First-principles data

crystal & space group & system & theory & result & measured \\
\hline
Nb2CuCS2 & P3m1 & - & DFT-r2SCAN & resistivity ρ at 300 K 65.9 uOhm cm & - \\
GaAl7N4As4 & R3m & - & DFT-HSE06 & E$_{form}$ -0.52 eV atom⁻¹ & - \\
ZnTe & #216 & +3% shear deformation between [110] and [001] & DFT-r2SCAN & computed band-gap energy 1.68 eV & unstrained ZnTe (zinc blende, F-43m): band gap = 2.25 eV \\
MnRhPtZn & #216 & - & r2SCAN-L & electronic density of states near the Fermi level (within about 0.2 eV) 0.454 states/eV per atom; average v$_F$ 3.803 10⁵ m/s; electron spin polarization in an energy window around E$_F$ 34.02 %; max. atomic spin moment m$_s$ 3.770 μ_B & - \\
MgZnAl & #216 & - & DFT-PBEsol & electronic density of states near the Fermi level (within about 0.2 eV) 0.343 states/eV per atom; average v$_F$ 10.05 10⁵ m/s; G$_{Hill}$ 33.97 GPa; Hill-averaged Young's modulus 85.63 GPa; C$_{11}$ 100.3 GPa; C$_{12}$ 39.17 GPa & - \\
LiAgGa$_2$Se$_3$Te & #1 & - & N12 & computed minimum vertical band gap 1.221 eV & - \\
BaBS3 & P1 & - & DFT-PBEsol & electron effective mass 1.26 m₀ & - \\
AgAlSTe & #9 & - & DFT-r2SCAN & lattice parameter a 8.548 Å; b 8.580 Å; c 6.875 Å; calculated density 4.774 g cm⁻³; average nearest-neighbor distance ⟨d$_{NN}$⟩ 2.434 Å; lattice parameter β (conventional cell) 125.6 deg & - \\